wolframite-type magnesium molybdate, Co interstitial by the study of a defect (r²SCAN, against HSE06's band edges) → defect formation energy E_f (EF at midgap, most favorable chemical potentials) -1.15 eV, energy to form the interstitial from its elemental reservoir at a mid-gap Fermi level -1.15 eV